We ran HSE06 on r2SCAN geometries on an O atom (neighbours In at 2.07 Å (which has 4 O), In at 2.13 Å (5 O), In at 2.13 Å (5 O); 2.58 Å from the defect) at an O vacancy holding one H (charge 0; as H on metal; the missing O was bonded to 3 In and 1 Ga; nearest metals In at 1.9 Å, Zn at 2.1 Å, In at 2.3 Å, Ga at 3.0 Å and Ga at 3.5 Å) in amorphous InGaZnO<sub>4</sub> with a low mass density of 5.53 g cm⁻³ (remark: not checked against measurements; a learned potential made the glass; this form is never the stable one in HSE06) and found that its isotropic hyperfine interaction constant of the ¹⁷O nucleus is -103 MHz, its principal ¹⁷O HFCC (smallest in magnitude) is -91.0 MHz, its intermediate-magnitude ¹⁷O A-tensor principal component is -92.0 MHz and its largest-magnitude principal value of the ¹⁷O hyperfine tensor is -125 MHz.
We ran RPBE//rev-vdW-DF2 on adsorbed SiCl<sub>2</sub> on Ru(0001) with preadsorbed Si at 15.7 atoms/nm² (slab area 1.02 × 10⁻¹⁴ cm² per cell) (remark: the same calculation in rev-vdW-DF2 missed its lab check on clean surfaces; the layer is metastable) and found that its chemisorption or physisorption energy (negative if bound) is -1.42 eV and its weakening of adsorption relative to the clean surface (positive if weaker) is 1.07 eV.
We ran harmonic transition-state theory on rev-vdW-DF2 on PFO* dissociation to PF* + O* at the (111) surface of rhodium (remark: this method missed its lab check on barriers) and found that its log10 of the forward rate constant in s⁻¹ at 200 °C is -0.7, its log10 of the forward rate constant in s⁻¹ at 300 °C is 1.7, its log10 of the forward rate constant in s⁻¹ at 400 °C is 3.4 and its lg(k<sub>rev</sub>/s⁻¹) at 300 °C, site-normalised, unit coverages is 2.1.
We ran ωB97M-V//ωB97X-D3(BJ) on the gas-phase dissociative ionization e⁻ + HfCl3(SMe) → HfCl3⁺ + SMe + 2 e⁻ (remark: not checked against measurements) and found that its E<sub>th</sub> (thermochemical, 0 K) is 11.64 eV.
We ran transition-state theory on optB88-vdW//r2SCAN+rVV10 on the reaction HfCp(NMe2)3 → C11H22HfN3* + H* (by C-H scission; HfCp(NMe2)3 = (cyclopentadienyl)tris(dimethylamido)hafnium) at a full inhibitor layer of 1,3-dimethylimidazol-2-ylidene (bound by IMe → C5H7N2* + ½ H2; 3.4 per nm²), less one molecule per cell, on bare W(110) slab (supercell area 1.48 nm², p<sub>gas</sub> = 10 Pa) (remark: not checked against measurements; its electronic state is in doubt; with estimated vibrations) and found that its Arrhenius activation energy E<sub>a</sub> with the adsorbed state as initial state, T = 250 °C is 0.43 eV and its log10 of the forward rate constant from the adsorbed state (s⁻¹) at 250 °C is 4.1.
We ran transition-state theory on ωB97M-V//r2SCAN+rVV10 on the reaction O-H* + MoO2Cl2 → O-MoO2Cl* + HCl at a full inhibitor layer of 1,2,4-triazole (bound by triazole + OH* → C2H2N3* + H2O; 3.4 per nm²), less one molecule per cell, on a-SiO<sub>2</sub> (4.1 OH/nm²) (supercell area 1.45 nm², p<sub>gas</sub> = 10 Pa) (remark: not checked against measurements; one patch of a glass that a learned potential made; the slab has a lower form; with estimated vibrations) and found that its log10(net TOF / s⁻¹) at 250 °C, without competing reactions is 1.0, its log10(net TOF / s⁻¹) at 400 °C, without competing reactions is 0.7 and its log10(net TOF / s⁻¹) at 550 °C, without competing reactions is 0.5.
We ran r2SCAN+rVV10//rev-vdW-DF2 on an adlayer of iPr-dad on Ni/Si-terminated NiSi(111) (1.54 nm² cell, iPr-dad: 1,4-diisopropyl-1,4-diazabutadiene) (remark: not checked against measurements; the surface itself rearranges; a forced packing, past saturation) and found that its mean adsorption energy per adsorbate at 3.2 per nm² (negative values mean binding) is -0.23 eV.
When a Ga atom (bonded to 4 O; 3.38 Å from the defect) at an O vacancy holding two H (charge 0; as two H on metals; the missing O was bonded to 3 In; nearest metals In at 1.7 Å, In at 2.3 Å, In at 2.3 Å, In at 3.1 Å and In at 3.6 Å) in amorphous InGaZnO_x (In/Ga/Zn molar ratio 10/1/1) is calculated with r²SCAN (remark: such values missed their lab check; a learned potential made the glass), the ⁷¹Ga quadrupolar coupling constant C_Q is -10.1 MHz and the quadrupolar asymmetry parameter η<sub>Q</sub> is 0.29.
When the formation of [Sn(C<sub>5</sub>H<sub>7</sub>O<sub>2</sub>)(H<sub>2</sub>O)<sub>2</sub>]⁺ from [Sn(H<sub>2</sub>O)<sub>5</sub>]²⁺ and C<sub>5</sub>H<sub>7</sub>O<sub>2</sub>⁻ with release of 3 H<sub>2</sub>O in aqueous solution (ligand, in any protonation state: acetylacetonate) is calculated with PBE0-D3(BJ)/SMD//B3LYP-D4 with no outer waters (remark: the same calculation in ωB97M-V/SMD missed its lab check; the method's mean absolute error on like measurements is 8.8 log units), the log10 K<sub>assoc</sub> at T = 25 °C is 20.9.
We ran PBEsol + Boltzmann transport with a constant mean free path on Lu3Ni8Al [P63/mmc] (r2SCAN structure) (remark: the same calculation in r2SCAN missed its lab check) and found that its ordinary Hall coefficient for B ∥ a and ω<sub>cτ</sub> ≪ 1 at 295 K (R<sub>H</sub> < 0 for electrons) is -1.27 ×10⁻¹⁰ m³/C, its ordinary weak-field Hall coefficient at 295 K with the field along the c axis (negative for electron-like carriers) is 13.8 ×10⁻¹⁰ m³/C and its ordinary Hall coefficient R<sub>0</sub> in the weak-field limit at 295 K, averaged over directions (negative for electron-like carriers) is 3.75 ×10⁻¹⁰ m³/C.
We ran CCSD(T)//PBE0-D3(BJ) on the gas-phase reaction SiH3(OEt) → SiH2 + EtOH (remark: not checked against measurements) and found that its ΔH_298K for the reaction is 313.6 kJ/mol.
When AlMe2Cl adsorbed on Ge(100)-(2×1), with one OH and one H on each dimer, and every OH on the same side of the row (non-dissociative adsorption, θ = 0.78 nm⁻²) is calculated with r2SCAN+rVV10, the shortest bond from adsorbate Al to surface O is 1.87 Å, the d<sub>min</sub>(H···Cl) for O-H···Cl hydrogen bonds donated by the surface is 2.34 Å, the maximum change in Al–Cl bond length upon adsorption is 0.111 Å and the maximum change in Al–C bond length upon adsorption is 0.025 Å.